DFT results

According to r²SCAN+rVV10, Reuss's bound at 300 K, orthorhombic lanthanum borate has a r2SCAN Reuss-averaged bulk modulus at 300 K of 106.7 GPa. According to the study of a defect in DD-RSH-CAM (with r²SCAN's lattice and size correction), a vacancy on the O sublattice in MgZnO₂ [Pna2₁] has a DD-RSH-CAM donor transition level below the conduction band minimum of 2.03 eV and a deepest defect level from the nearest band edge (DD-RSH-CAM) of 2.09 eV. According to r²SCAN, Mg₂HgZnSe₄ [I4̄2m] has an incompressibility of 53 GPa. As measured, MnWO4 (P2/c) has a density of 7.2 g/cm³. At the r²SCAN level, huebnerite manganese(II) tungstate shows a density ρ of 7.35 g/cc, a decomposition energy (negative if stable) of -87 meV/atom and a cohesive energy Ec of 6.06 eV/atom.